- SrB2SiO6 (R-3): HSE06 density 3.804 g/cm³, mean distance to the nearest neighbour 1.529 Å, lattice constant a 4.678 Å, lattice constant c 16.12 Å, mean distance from the Sr site to its 6 nearest neighbours 2.543 Å
- Si3GeSn2 (I-4m2), ε_biax = +1% in the (001) plane: HSE06 calculated smallest direct gap 0.730 eV
- MoRuIrO6 (P3m1), ε_biax = +1% in the (0001) plane: r2SCAN strain normal to the (0001) plane -0.757 %
- NbInSn (Cmcm): HSE06 calculated band gap 0.00 eV
- Pd4PtAg4 (I4/mmm), +1% [001] uniaxial strain: HSE06 volume 16.0 Å³ per atom
- Co4Al3Si (P4/mmm): PBEsol formation energy -0.63 eV per atom
- Nb2CoRh5 (I4/mmm): PBEsol longitudinal speed of sound in a polycrystal 6.590 km/s, transverse speed of sound in a polycrystal 3.776 km/s, elastic Debye temperature 520.2 K
- AgMgSbO4 (I-4): MACE-MPA-0 (machine-learned potential) volume 17.9 Å³ per atom
- manganese aluminum (MnAl) (Pm-3m), ε_biax = -0.8% in the (110) plane: MACE-MPA-0 (machine-learned potential) energy relative to the unstrained cell 1.292 meV/atom, mean in-plane stress, positive in tension -2.016 GPa
- Pt4AgTiCu4 (Pmmm), P = 20 GPa: PBEsol lowest optical phonon at the zone centre (negative if imaginary) 51.41 cm⁻¹
- V5Pd (Cmmm): PBEsol+DMFT largest lasting moment of a d shell in the paramagnet 0.358 μB, largest instantaneous moment of a d shell 1.989 μB, mass enhancement of the quasiparticles 1.307
- BFCl2 (Cmcm): PET-OMat-S+D3(BJ) (machine-learned potential) (remark: without LO-TO splitting) highest zone-center phonon 1225 cm⁻¹